Calculated properties

* copper hydride (CuH) (P6<sub>3</sub>mc), +1.2% biaxial strain in the (0001) plane: GGA-PBEsol calculated bandgap energy 0.54 eV
* SiH2Br2 (C2/c): rVV10 calculated bandgap energy 4.40 eV
* C<sub>5</sub>H<sub>13</sub>N<sub>3</sub>O<sub>3</sub> (P-1), -2% biaxial strain in the (001) plane: r2SCAN+rVV10 calculated bandgap energy 4.18 eV
* ordered MgGeS<sub>1.5</sub>Se<sub>0.5</sub> (C2/m): GGA-PBEsol calculated bandgap energy 0.69 eV
* Ag-Cd-Bi compound Ag<sub>4</sub>Cd<sub>4</sub>Bi (I4/mmm): HSE12s calculated bandgap energy 0.00 eV
* Ta2SnS6 (P1), P1 order: SG4 calculated bandgap energy 0.17 eV
* CI<sub>3</sub>F (Pnma): rVV10 calculated bandgap energy 1.49 eV
* Cu<sub>3</sub>AlGa<sub>2</sub>Te<sub>6</sub> (copper aluminum gallium telluride) (Cm), Cm order with 40% unlike pairs: GGA-PBEsol calculated bandgap energy 0.00 eV
* Ni-Co-Pt-Al compound Ni<sub>2</sub>Co<sub>2</sub>PtAl<sub>5</sub> (C2/m): r2SCAN meta-GGA calculated bandgap energy 0.00 eV
* Nb-V-Mo compound NbVMo<sub>4</sub> (P2<sub>1</sub>/m): r2SCAN meta-GGA calculated bandgap energy 0.00 eV
* NaMoTl<sub>2</sub>F<sub>6</sub> (sodium molybdenum thallium fluoride) (Fm-3m): sX-LDA calculated bandgap energy 2.97 eV
* ordered AgCuAl<sub>0.5</sub>In<sub>0.5</sub>GaSe<sub>2</sub>Te<sub>2</sub> (C2), +2% biaxial strain in the (100) plane: TPSSh calculated bandgap energy 0.94 eV